Simulation summary

A Te atom occupying a Se lattice site (site 7 of 7) in trigonal Sn$_{3}$GeSSe$_{7}$ [#156] (1/28 substitution) was studied in r2SCAN (remark: doubtful: it includes the strain energy of another functional's geometry), where its substitution energy equals 0.7 eV.
Within optPBE-vdW, hexagonal BaRh$_{3}$Ge$_{2}$ [#191] is found to have a density of states N(E) averaged over approximately E$_{F}$ ± 0.4 eV of 0.363 states/eV per atom.